Calculated properties

Calculations on Ti diffusion along the (21-31) twin boundary in hcp Ru with DFT (r2SCAN) (remark: this method missed its lab check) yield a relative stability of substitutional Ti (energy above the lowest-energy Ti state there) of 0.00 eV, a ΔE(Ti_Ru–V_Ru) vs. the lowest-energy Ti configuration there of 0.99 eV and a ΔE_int for Ti (interstitial or interstitialcy, relative to the most stable Ti state there) of 1.46 eV.